| Formula | Case | Theory | Remark | Initial-state O 1s core-level binding energy shift relative to the O average in the defect-free film [eV] | Initial-state O 1s core-level binding energy shift relative to the same atom in the defect-free structure [eV] |
|---|---|---|---|---|---|
| a-InGaZnO₄ (low density, 4.75 g/cc) | O atom (bonded to 2 In and 2 Zn; 2.77 Å from the defect) at an O vacancy holding one H (charge -1; as H on metal; the missing O was bonded to 2 In, 1 Ga and 1 Zn; nearest metals Zn at 2.1 Å, Ga at 2.2 Å, In at 2.6 Å, Ga at 3.2 Å and In at 3.2 Å) | r2SCAN meta-GGA | not checked against measurements; a learned potential made the glass; it may ionize in a larger cell; metals trap two of the electrons, and in HSE06 such forms are almost never as stable as charge +1; includes a lasting rearrangement of the glass; without the cell's charged background, about 0.2 eV higher per unit of positive charge; with the core hole its sign may differ | -0.33 | 0.18 |